DFT-r2SCAN predicts that a Zn atom (bonded to 5 O at 1.92 to 2.24 Å) in amorphous InGaZnO4 with a low mass density of 5.53 g cm⁻³ (defect-free, melt-quenched sample 6) (remark: such values missed their lab check; a learned potential made the glass) has a zinc-67 quadrupolar coupling C_Q of -23.7 MHz and an EFG asymmetry parameter η of 0.83.